{"formula": "TaRh2Al5", "sg": "I4/mmm", "case": "at 6 GPa", "xc": "r2SCAN", "second-order elastic constant C33 [GPa]": 287.7, "second-order elastic constant C44 [GPa]": 125.5, "Poisson's ratio (Hill)": 0.248, "isotropic aggregate V_P [km s⁻¹]": 6.689, "transverse sound velocity v_t of the polycrystalline aggregate [km s⁻¹]": 3.872, "Θ_D (elastic) [K]": 528.8}
{"formula": "Au4Sn2BiSb", "sg": "I-4m2", "xc": "HSE06", "remark": "doubtful: it includes the strain energy of another functional's geometry", "formation energy from the elements [eV per atom]": 0.0}
{"formula": "cubic AlK3F6", "xc": "HSE06", "calculated band gap E_g [eV]": 8.6}
{"formula": "hafnium tantalum nitride (Hf3Ta2N5)", "sg": "C2/m", "case": "+3.6% biaxial strain parallel to (001), zero out-of-plane strain", "xc": "PBEsol", "mean density of states in a window of roughly ±0.2 eV centred on E_F [states/eV per atom]": 0.321, "E_strained − E_unstrained [meV per atom]": 58.42, "average in-plane normal stress (+ tensile, − compressive) [GPa]": 21.61}
{"formula": "intermetallic LiTaPtZn", "sg": "F-43m", "xc": "r2SCAN", "calculated smallest valence-to-conduction band gap at the same k-point [eV]": 1.489}
{"formula": "Be4Cd2Se3Te3", "sg": "P3m1", "case": "under biaxial strain of +2.4% in the (0001) plane", "xc": "HSE06", "cell volume per atom [Å³ per atom]": 24}
{"formula": "intermetallic RuIn3", "sg": "P42/mnm", "xc": "SevenNet-0 (machine-learned potential)", "formation energy from the elements [eV per atom]": -0.2}
{"formula": "cadmium mercury selenide (CdHg4Se5)", "sg": "I-4", "case": "-4.5% biaxial strain parallel to (001), zero out-of-plane strain", "xc": "PBEsol", "calculated band gap E_g [eV]": 0.0}
{"formula": "intermetallic URh5Al2", "sg": "I4/mmm", "xc": "r2SCAN-L", "remark": "doubtful: it includes the strain energy of another functional's geometry", "formation energy from the elements [eV per atom]": -0.8}
{"formula": "C4H5NO3", "sg": "P212121", "case": "under 2 GPa", "xc": "HSE06+D3", "first-shell H bond distance (max.) [Å]": 1.091, "relative change in volume ΔV/V_0 [%]": -10.54}
{"formula": "intermetallic Ti3In5", "sg": "Pmmm", "xc": "PBEsol", "formation energy from the elements [eV per atom]": -0.2}
{"formula": "H4PbAsCl3", "sg": "R3", "xc": "PET-MAD-S 1.6+D3(BJ) (machine-learned potential)", "remark": "without LO-TO splitting", "top zone-centre optical mode [1/cm]": 2440}
{"formula": "YNi3Si2", "sg": "P6/mmm", "xc": "LDA", "cell volume per atom [Å³ per atom]": 13}
{"formula": "SnNbMo2S8", "sg": "P-6m2", "xc": "HSE06+D3(BJ)", "calculated band gap E_g [eV]": 0.0}
{"formula": "LiGeBiSe3", "sg": "P3m1", "xc": "r2SCAN", "second-order elastic constant C13 [GPa]": 20.51, "second-order elastic constant C33 [GPa]": 52.38, "second-order elastic constant C44 [GPa]": 7.55, "Poisson's ratio (Hill)": 0.321, "isotropic aggregate V_P [km s⁻¹]": 3.143, "transverse sound velocity v_t of the polycrystalline aggregate [km s⁻¹]": 1.615}
{"formula": "intermetallic Mo3Cu", "sg": "Pm-3n", "xc": "vdW-DF3-opt1", "calculated band gap E_g [eV]": 0.0}